Simulation summary

DD-RSH-CAM gives Br on N's site in beta-Si3N4 [P63/m] (on the 2c site with 3 Si neighbours at a mean 1.73 Å) a Br–Si nearest-neighbour bond length for charge +2 of 2.30 Å, an off-centre displacement of the Br atom at charge +2 of 0.01 Å, a Br–Si nearest-neighbour bond length for charge +1 of 2.23 Å, an off-centre displacement of the Br atom at charge +1 of 0.16 Å, a Br–Si nearest-neighbour bond length for charge 0 of 2.22 Å and an off-centre displacement of the Br atom at charge 0 of 0.21 Å.